Simulation summary

PET-MAD-S 1.6 (machine-learned potential) predicts that Au substituting for Pd in BaPd2Al3 (Cmcm) (1 in 8) has a substitutional energy of 0.44 eV.
DFT-LDA gives the neutral antimony vacancy (site 5 of 5) in GaIn6As2Sb5 (Cm) (vs. pure elements, 42 atoms/cell) (remark: doubtful: it includes the strain energy of another functional's geometry) an energy of formation of 2.33 eV.
PET-MAD-S 1.6 (machine-learned potential) gives MoTa4 (R-3m) a cell volume per atom of 17.6 Å³ per atom.
r²SCAN predicts that a gold atom occupying a platinum lattice site in Pt4LaCa (F-43m) (1 of 16 replaced) has a substitutional energy of 0.60 eV.
r²SCAN predicts that the neutral vanadium vacancy in MoVF6 (R-3) (cell size N_atoms = 32) has a total spin magnetic moment of the cell of 15 μB and a max. atomic spin moment ms of 1.898 μB.
PBEsol+DMFT gives a silicon atom occupying a magnesium lattice site in wolframite-type MoMgO4 (P2/c) (1 of 4 replaced) a long-time d-shell moment in the paramagnet (maximum over sites) of 0.863 μB and a maximum instantaneous local moment of a d shell of 1.653 μB.
HSE gives a neutral Al vacancy (12-fold site) in Hf3CrAl2C2 (P3m1) (32-atom cell) a total spin magnetic moment of the cell of 8.059 μB and a max. atomic spin moment ms of 2.457 μB.
GGA-PBEsol gives a barium atom occupying a cesium lattice site (next to 1 Bi, 4 Cs, 3 Rb and 3 Sb) in Cs4Rb2SbBi (P-6m2) (1 of 16 replaced) a substitutional energy of -0.10 eV.
GGA-PBEsol gives SnAl2Ag21 (Immm) a mean interatomic distance between tin and its 12 nearest neighbouring atoms of 2.922 angstrom.
r2SCAN-L predicts that a neutral nitrogen interstitial in AgLa4Mg3 (P4/mmm) (cell size N_atoms = 32) has a DOS near EF (about ±0.4 eV) of 0.962 states/eV per atom.
SCAN+rVV10 gives Mn5B2Ga (I4/mcm) (remark: doubtful: it includes the strain energy of another functional's geometry) an E_form of -0.26 eV per atom.
GGA-PBEsol gives a (10-10)-oriented Al6ZnAg3 surface (P-3m1) (5.1 Å thin film) a workfunction of 4.37 eV.
AK13 predicts that a tin atom occupying an antimony lattice site in Cu2Ba3Cs2Sb2S10 (P-1) (1 of 4 replaced) has a total spin magnetic moment of the cell of 0.995 μB and a max. atomic spin moment ms of 0.168 μB.
r²SCAN predicts that ZnFr2F4 (I4/mmm) has a unit-cell edge length a of 4.328 angstrom and a c of 14.92 angstrom.
rMS-RPBEl predicts that a neutral indium-on-bismuth antisite defect in Bi2InTi5 (C2/c) (vs. pure elements, 32 atoms/cell) (remark: doubtful: it includes the strain energy of another functional's geometry) has an energy of formation of 0.25 eV.
HSE predicts that an arsenic atom occupying a selenium lattice site (site 1 of 2) in Mg3Se2Te (Cc) (1 of 16 replaced) has a calculated largest Eg near the Fermi energy of 1.771 eV, a calculated energy separation between the highest filled and lowest empty states of 1.029 eV, a total spin magnetic moment of the cell of 1 μB and a max. atomic spin moment ms of 0.441 μB.
r2SCAN+SOC predicts that beta-MoGe2 (I4/mmm) has an E_form of -0.10 eV per atom.
PET-OMat-S (machine-learned potential) predicts that Cu2AgAsS4 (Pmn2_1) has a VRH shear modulus G of 19.07 GPa, a Young's modulus (Voigt–Reuss–Hill average) of 52.14 GPa, a maximum zone-centre vibrational frequency of the computational cell of 337.3 1/cm, a Poisson's ratio (Voigt–Reuss–Hill average) of 0.367, a vL (polycrystal) of 4.461 km s⁻¹ and a polycrystalline shear wave velocity of 2.046 km s⁻¹.
r²SCAN predicts that a (11-20)-oriented MnScCsBr6 surface (P312) (13.6 Å thin film) has a magnetization M of 0.56 μB/atom.
BEEF-vdW gives USiS (P4/nmm) a DOS near EF (about ±0.4 eV) of 1.477 states/eV per atom, a spin polarization near EF of 64.37 % and a max. atomic spin moment ms of 1.770 μB.
r²SCAN predicts that a cadmium atom occupying an indium lattice site (next to 2 As and 2 Sb) in GaIn3As3Sb (Pm) (1 of 12 replaced) has a substitutional energy of 0.70 eV.
BEEF-vdW predicts that a neutral iridium-on-chromium antisite defect in RhIr2Cr (P4/mmm) (vs. pure elements, 32 atoms/cell) (remark: doubtful: it includes the strain energy of another functional's geometry) has an energy of formation of 1.13 eV.
r²SCAN gives a (11-20)-oriented NbZnF6 surface (P312) (7.5 Å thin film) a DOS near EF (about ±0.2 eV) of 0.772 states/eV per atom.
r²SCAN gives a (100)-oriented Cu3Pd2Y2 surface (C2/m) (8.9 Å thin film) a mean nearest-neighbour (NN) spacing of 2.576 angstrom, a distance between the top and bottom atomic planes of the slab of 6.944 angstrom and a minimum interatomic distance of 2.444 angstrom.
DFT-LDA gives a (001)-oriented Ni5Co6Ir surface (Immm) (15.7 Å thin film) (remark: doubtful: it includes the strain energy of another functional's geometry) a specific surface energy of 3.44 J m⁻².
GGA-PBEsol predicts that a lutetium atom occupying a scandium lattice site in Sn2Al3RuSc3 (P-62m) (1 of 9 replaced) has a substitutional energy of 0.03 eV.
DFT-LDA predicts that SnInYBr6 (P312) has an average electron effective mass of 1.01 m₀.
r²SCAN gives Sn2PtNi3La4 (Cm) a cell volume per atom of 23.6 Å³ per atom.
SOGGA predicts that a (001)-oriented Ga3Sr2 surface (Cmcm) (10.8 Å thin film) has a calculated bandgap of 0.00 eV.
HSE predicts that AlGaNP (Pmc2_1) has a calculated largest Eg near the Fermi energy of 1.037 eV and a calculated energy separation between the highest filled and lowest empty states of 1.037 eV.
HSEsol predicts that a (100)-oriented InCuMg2S4 surface (I-42m) (14.0 Å thin film) has a calculated minimum direct band gap of 2.407 eV.
GGA-PBEsol predicts that AgAl6 (I4/mmm) has a bulk modulus of 90 GPa.